Simulation summary

crystal	symmetry	theory	remark	magnetic moment per atom [Bohr magnetons per atom]	measured
magnesium nickel tantalum oxide (Mg2NiTaO6)	R3	r2SCAN+U	the magnetic order is undecided	0.10	-
HeCoF3	Cmmm	r2SCAN+U	-	0.00	-
lutetium yttrium oxide (LuYO3)	Cm	r2SCAN meta-GGA	-	0.00	-
potassium molybdenum rhenium arsenide (K2MoRe2As3)	Amm2	GGA-PBE	-	0.00	-
thorium uranium chloride (ThUCl8)	I-4	r2SCAN+U	the magnetic order is undecided	0.20	-
LaGd3O4Br4	Amm2	r2SCAN+D3	-	0.00	-
Li2MnF6	R32	r2SCAN meta-GGA	the magnetic order is undecided	0.11	-
Y2Fe8Co9 intermetallic	R-3m	r2SCAN meta-GGA	-	1.91	-
iron oxide (Fe2O3)	C2/m	GGA-PBE	-	0.00	Fe2O3 (γ, defect spinel, Fd-3m): saturation moment per atom = 0.5 μB
sodium lithium zinc chloride (NaLiZnCl4)	I-4	r2SCANh	-	0.00	-
calcium gallium sulfide (CaGa2S4)	I-4	vdW-DF3-opt2	-	0.00	-
manganese palladium arsenide (MnPdAs)	F-43m	r2SCAN+rVV10	-	1.39	-
lanthanum nickel tungsten oxide (La2NiWO6)	P21/c	r2SCAN meta-GGA	-	0.00	-
CoSeO4·H2O	C2/c	r2SCAN+U	-	0.00	-
gadolinium iron fluoride (GdFeF6)	R-3	r2SCAN+U	the magnetic order is undecided	0.25	-
CsK2As	Fm-3m	r2SCAN meta-GGA	-	0.00	-